Calculations on an otherwise bare (001) surface of tetragonal β-Mo$_{2}$N-type W$_{2}$N with adsorbed NH$_{3}$ (undissociated, 0.68 molecules/nm²) with vdW-DF2 (remark: the same calculation in r2SCAN+rVV10 missed its lab check; the surface is metastable, as it has a lower form) yield an adsorption energy (negative if bound) of -1.27 eV. Calculations on SiMe3(OH) adsorbed on α-cristobalite SiO2(101) with 4.9 single silanols per nm² (undissociated, 0.61 molecules/nm²) with ωB97M-V//r²SCAN+rVV10 (remark: the same calculation in r2SCAN+rVV10 missed its lab check) yield an adsorption energy (negative if bound) of -0.89 eV. Calculations on Pt(MeCp)Me3 adsorbed on bare monoclinic HfO2(-111) (coverage 0.76 per nm², intact) with r²SCAN+rVV10 (remark: not checked against measurements) yield an adsorption energy (negative if bound) of -1.14 eV. With rev-vdW-DF2//r²SCAN+rVV10, we obtain for HF adsorbed on amorphous Si$_{3}$N$_{4}$ with 4.3 F and 4.3 NH per nm² (undissociated, 0.86 molecules/nm²) (remark: not checked against measurements; one small patch, and a learned potential made the glass; the surface is metastable, as it has a lower form) an adsorption energy (negative if bound) of -0.56 eV. Calculations on MeNH2 adsorbed on bare Si(100), with buckled dimers (p(2×2)) (undissociated, 0.85 molecules/nm²) with rev-vdW-DF2//r²SCAN+rVV10 (remark: the same calculation in r2SCAN+rVV10 missed its lab check) yield an adsorption energy (negative if bound) of -1.73 eV. With optB88-vdW//rev-vdW-DF2, we obtain for SiH$_{3}$N(C(CH$_{3}$)(NCH(CH$_{3}$)$_{2}$))(CH(CH$_{3}$)$_{2}$)* on Co/Si-terminated CoSi$_{2}$(110) (remark: the same calculation in rev-vdW-DF2 missed its lab check; some starts fell apart, so it may be short-lived) an adsorption energy E$_{ads}$ (negative = bound) of -0.89 eV and a ΔE$_{form}$ (ref. CH$_{4}$(g), NH$_{3}$(g), SiH$_{4}$(g), H$_{2}$(g)) of 5.48 eV. Calculations on benzaldehyde adsorbed on hydroxylated α-Al2O3(0001), with 15.3 bridging OH per nm² (undissociated, 0.73 molecules/nm²) with RPBE-D3//r²SCAN+rVV10 (remark: not checked against measurements) yield an adsorption energy (negative if bound) of -0.82 eV. With RPBE//rev-vdW-DF2, we obtain for MoO2(acac)2 adsorbed on Mo(110) precovered with 3.4 C2H5 per nm² (1.75 nm² cell, acac: acetylacetonate) (remark: the same calculation in rev-vdW-DF2 missed its lab check on clean surfaces) an adsorption energy E$_{ads}$ (negative = bound) of -0.90 eV. Calculations on RuO$_{2}$ on Ru(0001) with 5.9 preadsorbed I atoms per nm² (surface cell area 1.02 nm²) with optB88-vdW//rev-vdW-DF2 (remark: the same calculation in rev-vdW-DF2 missed its lab check on clean surfaces) yield an adsorption energy E$_{ads}$ (negative = bound) of -3.98 eV and a change in adsorption energy relative to the clean surface (positive = weaker binding) of 0.98 eV. Calculations on HF on the fully Ge–Cl terminated Ge(111) surface (undissociated, 0.80 molecules/nm²) with HSE06-D3//r²SCAN+rVV10 (remark: not checked against measurements) yield an adsorption energy (negative if bound) of -0.13 eV. Calculations on CH$_{3}$ on NH-terminated TiN(111), with 1 ML NH in the next-layer N sites (undissociated, 1.08 molecules/nm²) with RPBE (remark: not checked against measurements; an idealized termination; at best metastable, as a reacted form is lower in r2SCAN+rVV10; a bond of the surface opens) yield an adsorption energy (negative if bound) of -0.92 eV. With r²SCAN+rVV10, we obtain for Mo(CO)6 on AlN(0001), top Al atoms three-quarters NH2-terminated and one-quarter NH3-terminated (molecularly adsorbed at 1.00 per nm²) (remark: not checked against measurements; the slab has an unscreened polarization field) an adsorption energy (negative if bound) of -0.46 eV.